Simulation summary

hexagonal Sc₂OSSe (space group P6₃mc, #186), (112̄0) face, 3.6 Å slab; DFT-PBEsol; mean distance to the nearest neighbour 2.227 Å; distance between the film's outermost nuclei 3.005 Å; shortest distance between two atoms 1.868 Å